Computed values

compound, space group, functional, formation energy [eV per atom]
Li2AuAl3, P3m1, DFT-PBEsol, -0.26